In6Al7 in R-3m, no. 166, Hg dopant on an In site (16-fold site), on 1 of 24 sublattice sites / r2SCAN+SOC (remark: doubtful) / substitution energy: 0.10 eV
V3SiC in Cmcm, no. 63, N dopant on a C site, on 1 of 6 sublattice sites / PET-OMat-S (machine-learned potential) / substitution energy: -1.31 eV
Y2Cu2Te in P-6m2, no. 187, Ni dopant on a Cu site (site 2 of 2), on 1 of 12 sublattice sites / HSE06 / substitution energy: -0.35 eV
Sb6Se2Te7 in P1, no. 1, Bi dopant on a Sb site (site 6 of 6), on 1 of 12 sublattice sites / vdW-DF-cx (remark: doubtful: it includes the strain energy of another functional's geometry) / substitution energy: -0.25 eV
TaS2H in R3m, no. 160, P dopant on a S site (site 1 of 2), on 1 of 14 sublattice sites / LAK (remark: doubtful: it includes the strain energy of another functional's geometry) / substitution energy: 2.70 eV
PbBiO2Cl in P2_1/m, no. 11, Ge dopant on a Bi site, on 1 of 8 sublattice sites / mBEEF (remark: doubtful: it includes the strain energy of another functional's geometry) / substitution energy: 0.53 eV
RbKPb2I6 in R3, no. 146, Te dopant on an I site (site 1 of 2), on 1 of 18 sublattice sites / vdW-DF-C09 (remark: doubtful: it includes the strain energy of another functional's geometry) / substitution energy: 2.51 eV
SnSb2Te4 in R-3m, no. 166, Mn dopant on a Sn site, on 1 of 4 sublattice sites / MACE-MPA-0 (machine-learned potential) (remark: doubtful: it includes the strain energy of another functional's geometry) / substitution energy: 0.45 eV
YGeS in I4/mmm, no. 139, Bi dopant on a Ge site, on 1 of 10 sublattice sites / AM05 (remark: doubtful: it includes the strain energy of another functional's geometry) / substitution energy: 0.01 eV
Al7PAs6 in Cm, Ge substituting for As (site 6 of 6), 1 in 18 / HSE06 / substitution energy: 2.52 eV
MnGaGe in P4/nmm, no. 129, Sb dopant on a Ge site, on 1 of 8 sublattice sites / BEEF-vdW (remark: doubtful: it includes the strain energy of another functional's geometry) / substitution energy: 0.58 eV
Sr8RhAu2 in C2/m, no. 12, Cu dopant on an Au site, on 1 of 6 sublattice sites / PBEsol / substitution energy: 1.73 eV
Mo3Se4 in R-3, Ag substituting for Mo, 1 in 12 / OFR2 (remark: doubtful: it includes the strain energy of another functional's geometry) / substitution energy: 1.78 eV
RuAl2 in I4/mmm, no. 139, Nb dopant on an Al site, on 1 of 18 sublattice sites / r2SCAN+D3(BJ)-ATM / substitution energy: 1.89 eV
BaPtBi in P-6m2, Cs substituting for Ba, 1 in 8 / optB88-vdW / substitution energy: 1.96 eV
Sr2MgPt2Sn3 in Cm, no. 8, Cd dopant on a Sn site (site 3 of 3), on 1 of 12 sublattice sites / PBEsol / substitution energy: 0.71 eV
W3Si5C8 in Pm, no. 6, P dopant on a C site (site 7 of 8), on 1 of 16 sublattice sites / r²SCAN / substitution energy: 0.06 eV
Mg5PdZn2 in Fmmm, no. 69, Au dopant on a Pd site, on 1 of 8 sublattice sites / SevenNet-0 (machine-learned potential) (remark: doubtful) / substitution energy: -0.05 eV
Mg3TiNi4 in P4/mmm, Cu substituting for Ni (9-fold site), 1 in 16 / MACE-MPA-0 (machine-learned potential) / substitution energy: 0.58 eV
K2CdO2 in Pbcn, Sr substituting for K, 1 in 16 / AM05 (remark: doubtful: it includes the strain energy of another functional's geometry) / substitution energy: -1.33 eV
CaCo2BP in I4mm, no. 107, Fe dopant on a Co site, on 1 of 10 sublattice sites / r2SCAN+rVV10 / substitution energy: 0.40 eV
Al3B3As4Sb2 in P3m1, no. 156, P dopant on an As site (site 2 of 4), on 1 of 12 sublattice sites / r²SCAN / substitution energy: 0.07 eV
WFeIr6 in P4/mmm, Au substituting for Ir (site 2 of 2), 1 in 24 / r²SCAN / substitution energy: 1.19 eV
PtCu3 in Pm-3m, no. 221, Co dopant on a Pt site, on 1 of 8 sublattice sites / r²SCAN / substitution energy: 1.10 eV
Hf2Ge3SiN8 in Cm, In substituting for Ge (3-fold site), 1 in 6 / HSE06 (remark: doubtful: it includes the strain energy of another functional's geometry) / substitution energy: 2.03 eV
Ag2Cu7 in R-3, Au substituting for Cu (next to 6 Ag and 6 Cu), 1 in 28 / HSE06 (remark: doubtful: it includes the strain energy of another functional's geometry) / substitution energy: -0.12 eV
BaZnP2O7 in P-1, no. 2, Lu dopant on a Ba site, on 1 of 4 sublattice sites / r2SCAN+D4 (remark: doubtful: it includes the strain energy of another functional's geometry) / substitution energy: 2.58 eV
EuIrAl4Si2 in P4/mmm, La substituting for Eu, 1 in 4 / HSE06 / substitution energy: -0.74 eV
L10 TiAl, Y dopant on a Ti site, on 1 of 16 sublattice sites / r²SCAN / substitution energy: 1.09 eV
Ta2W in C2/m, no. 12, Mo dopant on a W site, on 1 of 12 sublattice sites / HSE06 / substitution energy: -0.19 eV
AgCd2GaS4 in Pmn21, Pt substituting for Ag, 1 in 4 / MACE-MPA-0 (machine-learned potential) / substitution energy: 1.38 eV
rhombohedral LiNbO3 in R3c, no. 161, Y dopant on a Nb site, on 1 of 8 sublattice sites / PBEsol / substitution energy: 3.84 eV